a metal-ferroelectric-metal stack of (111)-oriented Pca2_1 Hf0.5Zr0.5O2 and Pt(111) electrodes at zero bias (6 cation planes thick, ordered alloy, fcc Pt strained to fit the film, abrupt single-domain model, polarization counted from cubic fluorite, with 1 O removed for each outermost cation at its top interface, polarized toward the top interface) was studied in PBEsol on r2SCAN+rVV10 geometries (remark: not checked against measurements; an electrode reconstructed; the film became polar in the plane at an interface; an electrode reconstructed in the reference capacitor; includes any change in the interface's reconstruction), where its energy change from the stoichiometric interface (relative to O2 at 0 K, uncorrected) equals 3.31 eV per O removed.
polar orthorhombic (Pca21) HfO2 with N on 3.12% of the anion sites and compensating vacancies on 1.56% of the O sites ((001) film at 0% biaxial strain, Hf32O61N2 cell, lowest unconstrained path found for polarization reversal in 32 formula units) was studied in HSE06 on r2SCAN+rVV10 geometries (remark: not checked against measurements; the path passes a structure below both polar states), where its switching barrier equals 43.2 meV per formula unit.
the Si(SiH3)2F-H + H2O2 + F⁻ reaction in water oxidizing the Si-H bond (silicon cluster model) (3 more explicit waters, c(etchant) = 1 mol/L, etchant preassembled, oxidation in multiple steps) was studied in PBE0-D3(BJ)/SMD//B3LYP-D4 (remark: this method missed its lab check; the change with temperature is unreliable), where its log10 of the Eyring rate per bond in s⁻¹ (80 °C, 1 mol/L of preassociated etchant) equals 2.2.
The reaction Si-CH3 + H2S → Si-SH + CH4 of one molecule with one Si-CH3 bond in hydrogenated amorphous silicon carbide (SiC:H) with 42% H (modelled as Si40C44H60) (at one 1.87 Å bond picked for a low transition state, with the attacked Si bonded to 1 H and 3 C, and the leaving C to 3 H and 1 Si at angles of 107°, 112° and 114° to the bond) was studied in r2SCAN+rVV10 (remark: barely checked against measurements; the glass is a bond-switching model; probably about 0.2 eV too low, to judge by coupled cluster on molecules), where its transition-state energy (relative to the free gas and the empty glass) equals 1.86 eV and its activation barrier (from the molecule's lowest state beside the bond) equals 1.92 eV.
The band of the Si-O stretch of OH bonded to Si (mixed with the antisymmetric Si-O stretch of O bonded to two Si; the lower in wavenumber of 2 such; 2 modes per cell) at the reacting site after the step O-H* + O-SiMe2(NMe2)* → (O)2SiMe2* + HNMe2 (earlier: SiMe2(NMe2)2 binds at O-H and loses NMe2 as HNMe2) on a-SiO2 with 4.1 surface OH sites per nm² (cell area 1.5 nm²) was studied in r2SCAN+rVV10 (remark: not checked against measurements; one small patch, and a learned potential made the glass; the product may have lower forms), where its infrared intensity (per cell, field normal to the surface) equals 110 km/mol.
Within rev-vdW-DF2, the reaction Rh(cod)(Cp)* + O* → Rh(cyclo[CCHCHCHCH])(cod)* + OH* on Rh(100) (cod: 1,5-cyclooctadiene) (remark: this method puts whole depositions too far uphill; an adsorbate's ring lies on the surface, and has nearly left its metal) is found to have a reaction energy (each species adsorbed separately) of -2.29 eV.
Within LAK on r2SCAN geometries, an O atom (bonded to 2 In and 2 Zn at 1.99 to 2.22 Å) in a-InZnO (In:Zn = 1:2) (defect-free, melt-quenched sample 5) (remark: such values missed their lab check; a learned potential made the glass) is found to have a quadrupole coupling C_Q of ¹⁷O of 2.54 MHz.
Within ωB97M-V/SMD//B3LYP-D4, the aqueous oxidation of the Si-Si bond of Si(OH)-Si at a corner of a ten-atom cage cut from silicon and capped with H, as on a (111) face (a cluster model of silicon) by H2O2 with F⁻ (3 more explicit waters, c(etchant) = 1 mol/L, etchant preassembled, oxidation in multiple steps) (remark: this method missed its lab check; in ωB97M-V/SMD it lies below a neighboring minimum, so is no barrier from that side) is found to have a Gibbs energy of the first transition state relative to the separated reactants (Si-O forms and H transfer, 25 °C) of 54.0 kJ/mol.
Within r2SCAN molecular dynamics, a recoiling Te atom in Sb2Te3 (tetradymite structure, bonded to 3 Sb, 140-atom cell at 0 K, at r2SCAN+rVV10's lattice, kicked about 3° off [0001], 53° from pointing at a bonded neighbour, on a line that passes 2.3 Å from the Te atom 3.8 Å ahead, one trajectory after a recoil of 11.9 eV) is found to have a kinetic energy of the struck atom (at 79.61 fs) of 3.54 eV, a kinetic energy of the struck atom (at 116.38 fs) of 0.61 eV, a kinetic energy of the struck atom (at 176.38 fs) of 0.09 eV, a kinetic energy of the struck atom (at 266.38 fs) of 0.47 eV, a kinetic energy of the struck atom (at 393.88 fs) of 1.39 eV and a kinetic energy of the struck atom (at 591.6 fs) of 0.09 eV.
Ga on the Sn site adjacent to F on the O site in rutile tin(IV) oxide (No. 136) (charge +1, spin 1/2, about Cs symmetry, nucleus: Ga with 5 O at 1.89 to 2.18 Å, part of the defect, 2.18 Å from the atom with the most spin) was studied in DD-PBE0 on HSE06 geometries (remark: the isotropic part lacks core polarization), where its isotropic ⁶⁹Ga hyperfine coupling a equals -33.4 MHz and its axial ⁶⁹Ga hyperfine coupling b (A∥ = a + 2b) equals -0.93 MHz.
Within r2SCAN on HSE06 geometries, Mg on the Si site adjacent to B on the Si site in 4H-carborundum (4H polytype, charge +1, spin 1, on the quasi-cubic site of Si and the quasi-cubic site of Si, about C1 symmetry, nucleus: Mg with 4 C at 2.15 to 2.29 Å, part of the defect, 2.15 Å from the atom with the most spin) (remark: the sign means little, as η is near 1) is found to have a quadrupole coupling eQVzz/h of ²⁵Mg of -3.28 MHz.
Within transition-state theory on RPBE with r2SCAN+rVV10's prefactor, an isolated Zr adatom at the A step of stepped Re(0001) (square microfacet) (remark: the same calculation in r2SCAN+rVV10 missed its lab check on barriers; only a scale, as the barrier is under 3 kT) is found to have a rate per path of hopping along the step's foot (400 °C) of 1.2e+11 s⁻¹.
Within PBEsol on r2SCAN+rVV10 geometries, the 180° domain wall on (010) in polar orthorhombic (Pca21) Hf0.250Zr0.750O2 (with the tetragonal pattern reversed and the polar layers in register, which is locally Pbca, one random arrangement of 168 sites) (remark: not checked against measurements) is found to have a wall energy of -21 mJ/m².
Within RPBE//r2SCAN+rVV10, the reaction SnH2* → SnH* + H* (decomposition of an adsorbed fragment; the group's H moves to a surface Ge atom that is bonded to its site) bridging neighbouring atoms of two dimers in one row (Ge and Ge) on Ge(001)-(2×1) with no spectator adsorbates around the reaction site (2.56 nm² surface cell) (remark: not checked against measurements; a state with two lone dangling bonds may have a lower, spin-polarized form; the surface rearranged as it relaxed) is found to have a reaction energy of -0.67 eV.
A Hf atom (bonded to 7 O at 1.99 to 2.50 Å; 2.9 Å from the defect's centre; 1.0 Å into the amorphous HfO2 from the interface) at interstitial H (charge +1; 0.6 Å into the amorphous HfO2 from the interface) in a stack of amorphous HfO2 on amorphous Al2O3 was studied in r2SCAN ΔSCF on HSE06 geometries (remark: atoms' shifts narrowly missed their lab check; one small model of the interface; includes a wider rearrangement of the stack; the frozen core made Hf's shifts 21% too large in test molecules), where its core-level Hf 4f binding-energy shift (relative to the mean line inside the amorphous HfO2 without the defect) equals 0.65 eV.
One N2 molecule in amorphous Hf2Si2O5N2 (at one cell's lowest site, centred 3.06 Å from the nearest atom of the undisturbed glass, closest contact N to Hf 2.63 Å) was studied in PBE0-D3(BJ) on r2SCAN+rVV10 geometries (remark: not checked against measurements; a learned potential made the glass), where its solution energy (from the free gas, negative if bound) equals -0.53 eV.